First-principles data

* alpha-B (R-3m), Cr substituting for B (7-fold site), 1 in 48: DD-r²SCANH theoretical widest gap near the Fermi level 1.895 eV, theoretical gap between filled and empty levels 1.895 eV, net spin moment of the cell 3 μB, largest spin moment on one atom 2.808 μB; vs experiment: undoped B (phase not stated): band gap = 1.55 eV (298 K)
* reidite (ZrSiO4): r2SCAN lattice constant a 4.742 Å, lattice constant c 10.53 Å; vs experiment: a = 4.73, c = 10.48 Å (scheelite type)
* trigonal Au1 Pt2 Zn7 (No. 156), (11-20) surface plane, film thickness 8.5 Å: PBEsol density of states within about 0.2 eV of the Fermi level 0.353 states/eV per atom
* trigonal Al5 As3 In1 Sb3 (No. 156), In-site Si, substituted fraction x = 1/4: HSE06 (remark: doubtful: it includes the strain energy of another functional's geometry) substitution energy 1.6 eV
* tetragonal Ba3 K1 Nb4 O12 (No. 123): r2SCAN lattice constant a 5.763 Å, lattice constant c 8.152 Å
* tetragonal Ca2 Pt3 Ru1 Si4 (No. 115), neutral Ca on the Si site (site 2 of 3), 40-atom host supercell, chemical potentials taken from the elemental phases: rMS-RPBEl (remark: doubtful: it includes the strain energy of another functional's geometry) defect formation energy 1.4 eV
* Fe2 Ga2 S5, Fe-site In in a sheet, substituted fraction x = 1/8: TM (remark: not the ground state; doubtful: the cells may be in different spin or electronic states, so their differences needn't come from the stated change) density of states within about 0.4 eV of the Fermi level 0.379 states/eV per atom
* WMo2O6 (P42/mnm), (001) surface, 8.1 Å film: HSE06 theoretical band gap 0.0 eV